* YSb on SiGe(001): DFT (r2SCAN) interfacial energy σ 0.92 J m-2
* interface between Pt₃Sn and InP (001): DFT (r2SCAN) interfacial energy σ 0.10 J m-2
* CoSn2 on β-Ga2O3(-201): DFT (r2SCAN) interfacial energy σ 0.83 J m-2
* interface between TiGe₂ and CdZnTe₂ (001): DFT (r2SCAN) interfacial energy σ 0.91 J m-2